First-principles data

monoclinic ZrO2 in P21/c, Pd on Zr's site, charge -3, spin 1/2, about C1 symmetry, nucleus: O with 4 Zr at 2.10 to 2.31 Å, 4.59 Å from the atom with the most spin; r²SCAN on HSE06 geometries; quadrupole coupling eQVzz/h of ¹⁷O -0.74 MHz; net spin on the atom (in its Voronoi cell) 0.006 electrons
alpha-Ge, N on a lattice site neighboring Al on a lattice site, total magnetization (μB): 1 for q = -1, 0 for q = -2; DD-r²SCAN (remark: one charge is never the lowest (negative U); such values missed their lab check); relaxation energy (charge -1, from the geometry of charge -2) 0.32 eV; Huang Rhys factor (charge -1, from the geometry of charge -2) 20; effective phonon energy (charge -1, along the -1/-2 configuration coordinate) 16 meV; relaxation energy (charge -2, from the geometry of charge -1) 0.26 eV; Huang Rhys factor (charge -2, from the geometry of charge -1) 17; effective phonon energy (charge -2, along the -1/-2 configuration coordinate) 15 meV
Ta adatom at a close-packed Cu(100) step; transition-state theory on r²SCAN+rVV10 (remark: this method missed its lab check on barriers; the adatom is metastable, as it's lower once it enters or rearranges the surface; functionals disagree on its spin); rate per path of descending the step by a hop (25 °C) 7.9e-13 s⁻¹; rate per path of descending the step by a hop (100 °C) 7.1e-08 s⁻¹; rate per path of descending the step by a hop (250 °C) 0.032 s⁻¹; rate per path of descending the step by a hop (400 °C) 43 s⁻¹
SiO2/4H-SiC(1-100) stack, Si atom (bonded to 4 C at 1.88 to 1.91 Å; 3.7 Å from the defect's centre; 1.9 Å into the 4H-SiC from the interface) at interstitial H (charge -1; 5.5 Å into the 4H-SiC from the interface) in a stack; HSE06 ΔSCF (remark: atoms' shifts narrowly missed their lab check; one small model of the interface; the frozen core made Si's shifts 12% too large in test molecules); core-level Si 2p binding-energy shift (relative to the same atom without the defect) -0.48 eV
reactant complex of the gas-phase protolysis TaH2Cp2F + HF → TaHCp2F2 + H2, S = 0; ωB97X-D3(BJ); entropy at 298 K and 1 bar relative to the separated reactants -126.0 J/(mol K); F-H distance (additional bond between the two reactants) 1.52 Å; F-H Mayer bond order (additional bond between the two reactants) 0.13; total Hirshfeld charge on the first reactant's atoms 0.15 e
amorphous InGaZnO_x (In/Ga/Zn molar ratio 2/3/1), O atom (bonded to 1 In and 2 Ga; to 3 Ga without the defect; 3.59 Å from the defect) at interstitial H (charge -1; as H on metal; nearest metals Ga at 1.5 Å, Ga at 2.4 Å, Ga at 2.8 Å, Ga at 3.1 Å and Ga at 3.3 Å); DFT (r2SCAN) (remark: not checked against measurements; a learned potential made the glass; usually not the lowest form at this charge; includes a lasting rearrangement of the glass; without the cell's charged background, about 0.2 eV higher per unit of positive charge; with the core hole its sign may differ); initial-state O 1s binding-energy shift (relative to its element's mean in the defect-free film) -0.33 eV; initial-state O 1s binding-energy shift (relative to the same atom without the defect) 0.05 eV
amorphous gallium zinc oxide with an atomic Ga:Zn ratio of 5:1, Ga atom (neighbours O at 1.84, 1.89 and 1.92 Å; H at 1.52 Å; nearest metal Zn at 2.87 Å; 1.52 Å from the defect) at an O vacancy holding two H (charge 0; as two H on metals; the missing O was bonded to 3 Ga; nearest metals Ga at 1.9 Å, Ga at 2.1 Å, Ga at 2.6 Å, Ga at 3.0 Å and Ga at 3.4 Å); DFT (r2SCAN) (remark: not checked against measurements; a learned potential made the glass; with the core hole its sign may differ); initial-state Ga 1s binding-energy shift (relative to its element's mean in the defect-free film) -0.10 eV; initial-state Ga 1s binding-energy shift (relative to the same atom without the defect) -0.20 eV
Mg in the Σ = 5 (310) symmetric tilt boundary of fcc Rh, tilt axis [001], substitutional at Rh site, 4.38 solute atoms/nm²; DFT (r2SCAN) (remark: the solute changed the boundary's structure); shortest Mg-Rh distance 2.70 Å; Bader charge of the Mg solute 1.62 e; expansion normal to the boundary, relative to the clean one 0.05 Å